Simulation summary

Formula  System  Theory  Result
gaseous NbOCl  name: chlorooxoniobium  ωB97X-D3(BJ)  distance between Nb and O 1.678 Å; distance between Nb and Cl 2.322 Å; Cl–Nb–O valence angle 119 °
intermediate complex in the ligand exchange Nb(CH<sub>3</sub>O)<sub>5</sub> + Al(CH<sub>3</sub>)<sub>3</sub> → Nb(CH<sub>3</sub>O)<sub>4</sub>(CH<sub>3</sub>) + Al(CH<sub>3</sub>O)(CH<sub>3</sub>)<sub>2</sub> in the gas phase  singlet, with both the old and the new bonds  ωB97X-D3(BJ)  distance between the Nb and O atoms whose bond is broken in the reaction 2.13 Å; Mayer bond index of the Nb-O bond that the reaction cleaves 0.43; distance between the Al and C atoms whose bond is broken in the reaction 2.08 Å; Mayer bond index of the Al-C bond that the reaction cleaves 0.64; d(Nb–C) for the bond formed by the reaction 2.52 Å; Nb-C Mayer bond order (bond formed by the reaction) 0.53
gaseous Nb(O)H  name: hydridooxoniobium  ωB97X-D3(BJ)  distance between Nb and O 1.673 Å; distance between Nb and H 1.788 Å; H–Nb–O valence angle 107 °
second transition state for Nb–O bond cleavage in the Nb2O5 cluster model NbO(OH)2-ONbO(OH)2 by HF and H3O⁺ in aqueous solution  3 further explicit waters, etchant at 1 mol/L, its parts already together, a path on which the metal first binds the new group; at this point: Nb-O breaks  B3LYP-D4/C-PCM  niobium–oxygen separation along the bond to the leaving group 3.300 Å; magnitude of the unstable-mode frequency 68 1/cm